Compound	Space group	Functional	Result
tetragonal Ba2IrN2	#139	DFT (r2SCAN)	plasma frequency 2.08 eV; rms Fermi velocity 2.56 ×10⁵ m/s; resistivity times mean free path 32.8 ×10⁻¹⁶ Ω m²; lowest plasma frequency 2.02 eV; highest plasma frequency 2.11 eV; resistivity times mean free path along best axis 31.8 ×10⁻¹⁶ Ω m²
tetragonal La2Au4InGa3	#115	DFT (r2SCAN)	plasma frequency 4.97 eV; rms Fermi velocity 6.19 ×10⁵ m/s; resistivity times mean free path 13.4 ×10⁻¹⁶ Ω m²; lowest plasma frequency 4.43 eV; highest plasma frequency 5.22 eV; resistivity times mean free path along best axis 11.9 ×10⁻¹⁶ Ω m²
orthorhombic MgIr2Si	#63	DFT (r2SCAN)	plasma frequency 5.22 eV; rms Fermi velocity 4.85 ×10⁵ m/s; resistivity times mean free path 10.7 ×10⁻¹⁶ Ω m²; lowest plasma frequency 2.77 eV; highest plasma frequency 6.76 eV; resistivity times mean free path along best axis 7.29 ×10⁻¹⁶ Ω m²
tetragonal BaMg11	#141	DFT (r2SCAN)	plasma frequency 2.99 eV; rms Fermi velocity 5.49 ×10⁵ m/s; resistivity times mean free path 33.1 ×10⁻¹⁶ Ω m²; lowest plasma frequency 2.72 eV; highest plasma frequency 3.11 eV; resistivity times mean free path along best axis 30.7 ×10⁻¹⁶ Ω m²
tetragonal ScRu2Al2	#127	DFT (r2SCAN)	plasma frequency 3.59 eV; rms Fermi velocity 4.34 ×10⁵ m/s; resistivity times mean free path 17.9 ×10⁻¹⁶ Ω m²; lowest plasma frequency 3.10 eV; highest plasma frequency 3.82 eV; resistivity times mean free path along best axis 16.1 ×10⁻¹⁶ Ω m²
hexagonal Ta4AuZnC2	#187	DFT (r2SCAN)	plasma frequency 3.79 eV; rms Fermi velocity 4.07 ×10⁵ m/s; resistivity times mean free path 15.3 ×10⁻¹⁶ Ω m²; lowest plasma frequency 3.62 eV; highest plasma frequency 3.86 eV; resistivity times mean free path along best axis 14.5 ×10⁻¹⁶ Ω m²
orthorhombic Cu5AgAu4	#47	DFT (r2SCAN)	plasma frequency 7.96 eV; rms Fermi velocity 11.2 ×10⁵ m/s; resistivity times mean free path 8.98 ×10⁻¹⁶ Ω m²; lowest plasma frequency 7.82 eV; highest plasma frequency 8.04 eV; resistivity times mean free path along best axis 8.42 ×10⁻¹⁶ Ω m²
orthorhombic BaRhIn4	#63	DFT (r2SCAN)	plasma frequency 3.85 eV; rms Fermi velocity 5.60 ×10⁵ m/s; resistivity times mean free path 19.9 ×10⁻¹⁶ Ω m²; lowest plasma frequency 3.08 eV; highest plasma frequency 4.92 eV; resistivity times mean free path along best axis 12.2 ×10⁻¹⁶ Ω m²
cubic ScMgPdAg	#216	DFT (r2SCAN)	plasma frequency 6.21 eV; rms Fermi velocity 6.55 ×10⁵ m/s; resistivity times mean free path 8.91 ×10⁻¹⁶ Ω m²
Ag3In2Ga2	C2/m	DFT (r2SCAN)	plasma frequency 6.09 eV; rms Fermi velocity 9.98 ×10⁵ m/s; resistivity times mean free path 14.1 ×10⁻¹⁶ Ω m²; lowest plasma frequency 5.46 eV; highest plasma frequency 7.03 eV; resistivity times mean free path along best axis 11.2 ×10⁻¹⁶ Ω m²
orthorhombic La2CoRhSi4	#38	DFT (r2SCAN)	plasma frequency 2.80 eV; rms Fermi velocity 3.32 ×10⁵ m/s; resistivity times mean free path 23.7 ×10⁻¹⁶ Ω m²; lowest plasma frequency 2.40 eV; highest plasma frequency 3.03 eV; resistivity times mean free path along best axis 21.6 ×10⁻¹⁶ Ω m²
Ta2NbMo	P4/mmm	DFT (r2SCAN)	plasma frequency 7.77 eV; rms Fermi velocity 6.03 ×10⁵ m/s; resistivity times mean free path 5.39 ×10⁻¹⁶ Ω m²; lowest plasma frequency 7.66 eV; highest plasma frequency 7.82 eV; resistivity times mean free path along best axis 5.23 ×10⁻¹⁶ Ω m²
cubic CaPt4In	#216	DFT (r2SCAN)	plasma frequency 3.91 eV; rms Fermi velocity 5.52 ×10⁵ m/s; resistivity times mean free path 18.7 ×10⁻¹⁶ Ω m²
hexagonal Ti6NiGa2	#189	DFT (r2SCAN)	plasma frequency 1.47 eV; rms Fermi velocity 1.62 ×10⁵ m/s; resistivity times mean free path 39.6 ×10⁻¹⁶ Ω m²; lowest plasma frequency 1.27 eV; highest plasma frequency 1.81 eV; resistivity times mean free path along best axis 30.3 ×10⁻¹⁶ Ω m²
tetragonal SrLa3Au4	#123	DFT (r2SCAN)	plasma frequency 4.73 eV; rms Fermi velocity 5.36 ×10⁵ m/s; resistivity times mean free path 12.6 ×10⁻¹⁶ Ω m²; lowest plasma frequency 4.70 eV; highest plasma frequency 4.78 eV; resistivity times mean free path along best axis 12.2 ×10⁻¹⁶ Ω m²
orthorhombic SrCo2AsN	#63	DFT (r2SCAN)	plasma frequency 1.87 eV; rms Fermi velocity 2.00 ×10⁵ m/s; resistivity times mean free path 29.5 ×10⁻¹⁶ Ω m²; lowest plasma frequency 1.74 eV; highest plasma frequency 2.11 eV; resistivity times mean free path along best axis 22.2 ×10⁻¹⁶ Ω m²